Simulation summary

According to r²SCAN, Ag2PtMg6 (10-11) in No. 164 (film 11.0 angstroms in thickness) has a surface energy of 0.93 J m⁻².
At the DD-r2SCANH level, the neutral fluorine interstitial in WZn2MnO6 in No. 146 (calculated in a cell of 40 atoms) (remark: not the ground state) shows a calculated largest spacing between adjacent energy levels near the Fermi level of 1.871 eV, a calculated energy gap between occupied and unoccupied states of 1.871 eV, a total magnetization of the cell of 19 Bohr magnetons and a maximum site-projected spin moment of 4.412 Bohr magnetons.
At the HSE level, a neutral Pb vacancy in Pb2CdSe2Te in P-3m1 (24-atom cell, from the pure elements) (remark: doubtful: it includes the strain energy of another functional's geometry) shows an E_f of 2.35 eV.
At the r2SCAN+SOC level, the (11-20) surface of CaPdCuGa in R3m (4.3 Å film) (remark: doubtful) shows a work function of 3.81 eV.
At the PET-OMat-S (machine-learned potential) level, Hf2MoNbO8 in No. 21 shows an atomic volume of 14.1 Å³/atom.
According to HSE, In4P2AsSb (11-20) in No. 156 (film 8.6 angstroms in thickness) has a calculated smallest direct gap of 1.690 eV.
According to HSE03+SOC, RhKTe2 (10-10) in No. 164 (film 17.7 angstroms in thickness) has an E_vac − E_CBM of 3.54 eV.
At the r²SCAN level, a sheet of ZrTiI4 shows an ionisation energy of 4.31 eV.